Calculated properties

## perovskite-structured BaZrO3, monodomain P-1 phase under 0% (110) epitaxial strain, pseudocubic axes chosen so that a ≤ b, 0 K, lattice vectors fixed
DFT (PBEsol) results
remark: not checked against measurements; its symmetry isn't settled
isotropic average of the static dielectric tensor: 55.9
out-of-plane ε(0): 53.9
static dielectric constant along a: 55.6
static dielectric constant along b: 52.4
static permittivity ε_c: 59.7

## o-ZrO2 (Pca2₁, polar) with 3.12% of O sites vacant and uncompensated, film orientation: (111), biaxial strain: -2%, cell: Zr32O62
r2SCAN+rVV10 results
remark: not checked against measurements
ε_r^S (static, mean): 23.8
through-thickness static dielectric constant at fixed strain: 25.2
ε_∞ (mean): 5.51
ε_aa(0) at fixed strain, a being the long axis: 20.7
ε_22(0), electronic plus ionic, at fixed strain: 24.8
κ along the polar axis c (static, fixed strain): 26.0

## vacancy-compensated Gd-doped HfO2 (monoclinic, P21/c) with 6.25% Gd on cation sites and 1.56% vacancies on O sites, lattice-matched to the polar phase's (001) plane under 0% biaxial strain, own minimum-energy orientation, cation disorder from a single Hf30Gd2O63 SQS
r2SCAN+rVV10 results
remark: not checked against measurements
ε_r^S (static, mean): 17.1
clamped out-of-plane static dielectric constant with the long axis normal to the film and the 2-fold axis in-plane: 14.7
ε_∞ (mean): 4.54
lowest principal static dielectric constant at constant strain: 14.3
intermediate principal static dielectric constant at constant strain: 18.2
highest principal static relative permittivity at constant strain: 18.7

## monoclinic (P21/c) HfO2 with Sr on 3.12% of the cation sites and compensating vacancies on 1.56% of the O sites, stress-free, one quasi-random Hf31SrO63 cell
HSE06 hybrid DFT results
ε_r^S (static, mean): 17.1
lowest principal static dielectric constant at constant strain: 14.6
intermediate principal static dielectric constant at constant strain: 17.8
highest principal static relative permittivity at constant strain: 19.0

## tetragonal (P42/nmc) HfO2 with Ca on 6.25% of the cation sites and compensating vacancies on 3.12% of the O sites, clamped to the polar phase's (001) plane at +2% biaxial strain, in its own lowest orientation, one quasi-random Hf30Ca2O62 cell
r2SCAN meta-GGA results
remark: the same calculation in r2SCAN+rVV10 missed its lab check; the tetragonal cell is distorted, and is tetragonal only on average
ε_r^S (static, mean): 35.7
out-of-plane static permittivity at fixed strain, fourfold axis in plane: 41.2
lowest principal static dielectric constant at constant strain: 22.5
intermediate principal static dielectric constant at constant strain: 32.4
highest principal static relative permittivity at constant strain: 52.2

## vacancy-compensated Gd-doped Hf0.5Zr0.5O2 (monoclinic, P21/c) with 18.8% Gd on cation sites and 4.69% vacancies on O sites, stress-free, Hf13Zr13Gd6O61 SQS supercell, one configuration
HSE06 hybrid DFT results
ε_r^S (static, mean): 17.8
lowest principal static dielectric constant at constant strain: 15.8
intermediate principal static dielectric constant at constant strain: 18.3
highest principal static relative permittivity at constant strain: 19.3

## rock-salt MgO with 1 Be for Mg in 16 formula units, (001) film at -1% biaxial strain, space group Cm, pseudocubic axes a ≤ b, single domain at 0 K and fixed strain
DFT-LDA results
remark: the same calculation in r2SCAN+rVV10 missed its lab check; r2SCAN+rVV10 misses the rise in permittivity seen in real (Be,Mg)O films
isotropic average of the static dielectric tensor: 10.0
out-of-plane ε(0): 10.8
static dielectric constant along a: 9.59
static dielectric constant along b: 9.59
static permittivity ε_c: 10.8

## vacancy-compensated Al-doped HfO2 (monoclinic, P21/c) with 12.5% Al on cation sites and 3.12% vacancies on O sites, lattice-matched to the polar phase's (001) plane under 0% biaxial strain, own minimum-energy orientation, cation disorder from a single Hf28Al4O62 SQS
DFT (PBEsol) results
remark: not checked against measurements
ε_r^S (static, mean): 18.3
clamped out-of-plane static dielectric constant with the long axis normal to the film and the 2-fold axis in-plane: 15.1
ε_∞ (mean): 4.80
lowest principal static dielectric constant at constant strain: 15.0
intermediate principal static dielectric constant at constant strain: 19.0
highest principal static relative permittivity at constant strain: 20.9